isolated slab with 8 metal-atom layers built from bulk P42/nmc Hf0.5Zr0.5O2 in the (100) orientation, indexed with a = 3.6 Å, b = 3.6 Å, c = 5.2 Å, alternating Hf/Zr planes, +1.5% in-plane biaxial strain, unpassivated / HSE06 on r2SCAN+rVV10 geometries (remark: not checked against measurements; the film left that phase as it relaxed, and what it became depends on the search; the k-mesh can miss a band edge) / ionisation energy (mean of both faces) 6.77 eV / electron affinity (mean of both faces) 1.55 eV / calculated band gap (counting any surface states) 5.22 eV
M-phase (P21/c) HfO2 (001) film with 2 layers of metal ions and vacuum on both sides, H2O adsorbed on both faces, 2 per 26 Å² on each / one-shot HSE06 on r2SCAN+rVV10 orbitals and geometries (remark: this method missed its lab check; sensitive to the arrangement of H; the k-mesh can miss a band edge) / ionisation energy (from the bulk band edge, mean of both faces) 7.03 eV
unsupported 5-cation-layer (111) slab cleaved from ferroelectric o-ZrO2 (Pca21), c-axis polarization, per 46 Å² cell: 1 extra F⁻ on the positive side, 1 extra H⁺ on the negative side / one-shot HSE06 on r2SCAN+rVV10 orbitals and geometries (remark: this method missed its lab check; sensitive to the arrangement of H; the k-mesh can miss a band edge) / ionisation energy (from the bulk band edge, polarization's positive face) 8.33 eV / ionisation energy (from the bulk band edge, polarization's negative face) 7.20 eV